1. chalcopyrite CdGeAs2: HSE06 calculated smallest direct gap 0.44 eV, calculated Eg (with SOC) 0.38 eV, mass density 5.49 g/cm³, decomposition energy (negative if stable) -24 meV per atom; vs experimental value: band gap = 0.53 eV, band gap = 0.54 eV (298 K), density = 5.6 g/cm³ (chalcopyrite, 298 K, crystalline)
2. Ca2ZnC6 in #164: r2SCAN+rVV10 E_f -0.10 eV/atom
3. WNiB in #62, gap: HSE06, wavelength: 365, period: 100, width: 30, height: 150: PBEsol, with independent particles thin-film refractive index (n) at λ = 365 nm 3.06, thin-film extinction coefficient (k) at λ = 365 nm 2.96
4. YMnTe4 in #129: r2SCAN+rVV10, for the best-conducting or the mean polarisation lowest plasmon energy ħω_p (highest-conductivity or averaged polarization) 2.08 eV
5. maricite NaNiPO4 in Pnma: r2SCAN+U mass density 3.99 g/cm³, decomposition energy (negative if stable) -2 meV per atom
6. 8H-SiC in #186: r2SCAN, for one domain at 0 K magnitude of d33 along [001] 0.0 pC/N
7. GeTe2Se2S6O18F6 in #2, gap: HSE06, wavelength: 589, thickness: 500: r2SCAN with independent particles and HSE06's gap, at 589 nm refractive index n at 589 nm (below the direct band gap) 3.22, birefringence at 589 nm (if below the direct band gap) 3.338
8. NiMn4N5 in #87: r2SCAN E_f -0.42 eV/atom
9. BiAsTe2S in #160: HSE06 with spin-orbit coupling difference between the minimum direct gap and the fundamental gap (HSE06+SOC) 0.04 eV, valley splitting energy at the top of the valence band with the HSE06 hybrid functional 0.000 meV, Rashba-like share of the spin pattern at the bottom of the conduction band (HSE06 hybrid functional) 100 %
10. Mg4VO5 in #194, (0001) face: r2SCAN+U ionisation energy 5.19 eV
11. ReAlSi in #107: HSE06 volume per atom 13.4 Å³/atom
12. CuGe2O5 in #51: HSE06 calculated Eg 4.28 eV